Crystal; Space group; System; Functional; Remark; Energy of formation [eV]
Al8NP7; P-4m2; neutral N vacancy, 64-atom cell, from the pure elements; DFT (LDA); doubtful: it includes the strain energy of another functional's geometry; 4.79
ordered Cd0.25Zn0.75Te; Pmm2, No. 25; neutral Zn vacancy (site 1 of 2), 32-atom supercell, elemental reference states; WC; doubtful; 1.73
strontium aluminum silicide (SrAl3Si); I4mm, No. 107; neutral Al vacancy (4-fold site), 45-atom supercell, elemental reference states; PET-MAD-S 1.6 (machine-learned potential); -; 0.55
Sc8Se3S4; C2/m, No. 12; neutral Se interstitial, 30-atom supercell, elemental reference states; DFT-PBEsol; -; -3.41
intermetallic Ca2Rh3Al; R-3m, No. 166; neutral Rh-on-Al antisite, 24-atom supercell, elemental reference states; DFT-r2SCAN; -; 1.43
Nb4InSiC2; P-6m2, No. 187; neutral Nb vacancy (site 2 of 2), 32-atom supercell, elemental reference states; DFT-r2SCAN; -; 3.25
intermetallic MgHfPtPd; F-43m, No. 216; neutral Hf-on-Pt antisite, 32-atom supercell, elemental reference states; DFT-r2SCAN; -; 4.00
niobium nickel silicide (Nb2NiSi2); Immm, No. 71; neutral Nb vacancy, 35-atom supercell, elemental reference states; r²SCAN+rVV10; -; 3.91
intermetallic CaAu10Cu2; P-1, No. 2; neutral N interstitial, 26-atom supercell, elemental reference states; DFT-r2SCAN; -; 2.34
Ga8NP7; R3, No. 146; neutral Ga-on-P antisite (site 3 of 3), 32-atom supercell, elemental reference states; MACE-MPA-0 (machine-learned potential); -; 0.68
intermetallic Sc2Ni3Sn2; R3m, No. 160; neutral Ni vacancy (11-fold site), 28-atom supercell, elemental reference states; MACE-MPA-0 (machine-learned potential); -; 0.87
K2MgC2O6; R-3m, No. 166; neutral Mg vacancy, 44-atom supercell, elemental reference states; DFT-HSE06; doubtful: it includes the strain energy of another functional's geometry; 9.81
Ag7Te3Se; Cm, No. 8; neutral Ag vacancy (site 5 of 5), 33-atom supercell, elemental reference states; DFT-HSE06; doubtful: it includes the strain energy of another functional's geometry; 0.51
CaLa3Pt8; R3m; neutral Pt vacancy (site 2 of 4), 48-atom cell, from the pure elements; r²SCAN+D3(BJ)-ATM+SOC; -; 2.58
intermetallic VCrIr6; P-6m2, No. 187; neutral Ir vacancy (site 1 of 2), 24-atom supercell, elemental reference states; DFT-PBEsol; -; 2.95
intermetallic Ti2MoNi9; P4/mmm, No. 123; neutral Ni-on-Ti antisite, 48-atom supercell, elemental reference states; DFT-PBEsol; -; 0.73
intermetallic BaPtZn; P6_3/mmc, No. 194; neutral Pt vacancy, 24-atom supercell, elemental reference states; DFT-r2SCAN; -; 2.04
intermetallic AgAuSn; F-43m, No. 216; neutral Au vacancy, 24-atom supercell, elemental reference states; MACE-MPA-0 (machine-learned potential); -; 0.74
ordered Cd0.875Zn0.125S0.875Te0.125; R3m, No. 160; neutral S interstitial, 48-atom supercell, elemental reference states; PBEsol+D3; doubtful: it includes the strain energy of another functional's geometry; 0.12
intermetallic Ru2Co3NiAl6; Pmmm, No. 47; neutral Al-on-Co antisite (site 1 of 2), 24-atom supercell, elemental reference states; DFT-HSE06; doubtful: it includes the strain energy of another functional's geometry; -0.14
intermetallic Y3TaPt12; P4/mmm, No. 123; neutral Ta-on-Y antisite (site 2 of 2), 32-atom supercell, elemental reference states; DFT-PBEsol; -; 1.17
Eu2SiS4; P2_1/m, No. 11; neutral Si-on-S antisite (site 1 of 3), 28-atom supercell, elemental reference states; DFT-PBEsol; -; 3.27
InBPAs; Pmm2, No. 25; neutral P-on-B antisite, 32-atom supercell, elemental reference states; r²SCAN+D3(BJ)-ATM+SOC; doubtful: it includes the strain energy of another functional's geometry; 0.43
strontium cadmium arsenide (Sr2CdAs2); Cmc2_1, No. 36; neutral As vacancy (8-fold site), 30-atom supercell, elemental reference states; DFT-PBEsol; -; 2.93
GeSi2; Pmna; neutral Ge interstitial, 24-atom cell, Si-rich; MACE-MPA-0 (machine-learned potential); -; 3.49
zirconium tantalum tungsten carbide (Zr3TaWC5); Cm, No. 8; neutral Zr vacancy (site 2 of 3), 30-atom supercell, elemental reference states; PET-OMat-S (machine-learned potential); -; 8.03
ruthenium gallium fluoride (RuGaF6); R-3, No. 148; neutral F vacancy, 32-atom supercell, elemental reference states; r²SCAN+rVV10; -; 4.82
intermetallic SrPt2ZnIn; I-4m2, No. 119; neutral Pt vacancy, 25-atom supercell, elemental reference states; PET-MAD-S 1.6 (machine-learned potential); -; 1.81
ordered Hf0.8Zr0.2S0.4Se1.6; P3m1, No. 156; neutral Se vacancy (site 5 of 8), 45-atom supercell, elemental reference states; rVV10; -; 3.04
Ca2MnNi4As3; P-4m2; neutral Ni vacancy (site 2 of 3), 30-atom cell, from the pure elements; DFT-r2SCAN; not the ground state; 0.56
intermetallic MgSc3Pd12; P4/mmm, No. 123; neutral Sc vacancy (site 2 of 2), 32-atom supercell, elemental reference states; DFT-r2SCAN; -; 4.96
Ta3MoS6Se2; Imm2, No. 44; neutral N interstitial, 24-atom supercell, elemental reference states; r²SCAN+D3(BJ); -; 1.40